- CoNiIr3In2 (space group Cm, #8): DFT-r2SCAN formation enthalpy 0.07 eV per atom
- RaAg2Au4 (space group Pnma, #62): DFT-r2SCAN formation enthalpy -0.31 eV per atom
- Ga5RuO4 (space group P-42m, #111): DFT-r2SCAN formation enthalpy -1.21 eV per atom
- Nb2N3 (space group Immm, #71), NSP calculation: DFT-r2SCAN formation enthalpy -1.11 eV per atom
- Pb2TiO3 (space group P4/mmm, #123): r²SCAN+U+rVV10 formation enthalpy -1.92 eV per atom
- Cu5MoO4 (space group P-1, #2): DFT-r2SCAN formation enthalpy -0.95 eV per atom
- Mn4IrPd3 (space group I4mm, #107): DFT-r2SCAN formation enthalpy -0.36 eV per atom
- H2Si3CO5 (space group Cm): r²SCAN+rVV10 formation enthalpy -2.13 eV per atom
- RbTiCdAs2 (space group I-4m2, #119): DFT-r2SCAN formation enthalpy -0.62 eV per atom
- ScTiPt2 (space group P-1, #2): DFT-r2SCAN formation enthalpy -1.17 eV per atom
- Na3CaW4N8 (space group R3m): DFT-r2SCAN formation enthalpy -0.66 eV per atom
- FeNiB (space group Fmmm, #69): DFT-r2SCAN formation enthalpy -0.25 eV per atom
- SrHfPtAu2 (space group Pmmn): DFT-r2SCAN formation enthalpy -0.81 eV per atom
- ordered Cd0.5Zn0.5GeAs2 (space group I-42m, #121): r²SCAN+rVV10 formation enthalpy -0.12 eV per atom
- AlTh2ON3 (space group I4mm, #107): DFT-r2SCAN formation enthalpy -2.16 eV per atom
- MoFe3Al6Si2 (space group P4/mmm, #123): DFT-r2SCAN formation enthalpy -0.28 eV per atom
- ZrCoNi2P (space group Pmmn, #59): r²SCAN+rVV10 formation enthalpy -0.74 eV per atom
- ZnGe2P2 (space group C2): r²SCAN+rVV10 formation enthalpy -0.21 eV per atom
- CaFeIn (space group I4/mmm): DFT-r2SCAN formation enthalpy -0.03 eV per atom
- Cu2HgSn2O4 (space group Pm, #6): r²SCAN+rVV10 formation enthalpy -1.24 eV per atom
- Cu2Mg3MnV4O16 (space group C2/m, #12): r²SCAN+U formation enthalpy -2.29 eV per atom
- NiO2 (space group Pnnm, #58): r²SCAN+U formation enthalpy -0.79 eV per atom
- CaBi2SiO6 (space group P42/mcm, #132): DFT-r2SCAN formation enthalpy -2.13 eV per atom
- Ni3In2Bi5 (space group P-3m1, #164): r²SCAN+rVV10 formation enthalpy 0.02 eV per atom
- BaHfWO6 (space group P-1): DFT-r2SCAN formation enthalpy -3.14 eV per atom
- TlZr3F13 (space group P-3m1, #164): r²SCAN+rVV10 formation enthalpy -3.81 eV per atom
- CoCu2GeAs3 (space group C2/m, #12): r²SCAN+rVV10 formation enthalpy -0.07 eV per atom
- Cu2MnV3S8 (space group R3m, #160): r²SCAN+rVV10 formation enthalpy -0.98 eV per atom
- Zn2Os2O7 (space group I4122, #98): DFT-r2SCAN formation enthalpy -1.19 eV per atom
- Sr4O2(SO4)S (space group P1, #1): DFT-r2SCAN formation enthalpy -2.50 eV per atom
- MgNiFeRuO6 (space group R3, #146): DFT-r2SCAN formation enthalpy -1.64 eV per atom
- Th4Ir7Cu (space group R-3m, #166): DFT-r2SCAN formation enthalpy -0.81 eV per atom